With r²SCAN, we obtain for Th3CmO8 (R-3m) a formation energy with SOC of -3.901 eV/atom and a N(EF) including spin-orbit coupling of 0.14 per eV per atom.
Calculations on Cm3P2S (Immm) with r²SCAN yield a formation energy with SOC of -1.873 eV/atom and a N(EF) including spin-orbit coupling of 0.27 per eV per atom.
With r²SCAN, we obtain for CmAuAl4Ge2 (R-3m) a formation energy with SOC of -0.495 eV/atom and a N(EF) including spin-orbit coupling of 0.19 per eV per atom.
With r²SCAN, we obtain for MnCmOTe2 (C2/m) a formation energy with SOC of -1.660 eV/atom and a N(EF) including spin-orbit coupling of 0.22 per eV per atom.
Calculations on UCm4O10 (I4/m) with r²SCAN yield a formation energy with SOC of -3.393 eV/atom and a N(EF) including spin-orbit coupling of 0.31 per eV per atom.
With r²SCAN, we obtain for CmIr3P (I4mm) a formation energy with SOC of -0.799 eV/atom and a N(EF) including spin-orbit coupling of 0.62 per eV per atom.